Formula & Space group & Functional & Remark & Magnetization M [μ_B/atom] \\
\hline
Ta-Al-Co compound Ta2Al5Co & Cmmm & PBEsol+SOC & not the ground state & 0.29 \\